## TiN(111), with a full layer of NH in the places of the next N, Zr atom (bonded to 4 Cl, and to 3 N of the surface) of intact adsorbed ZrCl4, coverage 1.08 per nm²
r²SCAN on r²SCAN+rVV10 geometries results
remark: an idealized termination
atoms-in-molecules (AIM) charge on Zr in the ground state: 2.40 e
Bader atomic charge q(Zr) in the core-hole final state, hole charge counted: 2.18 e
number of electrons gained by the adsorbate on core-hole formation from Bader analysis, which overestimates the charge transfer: 0.94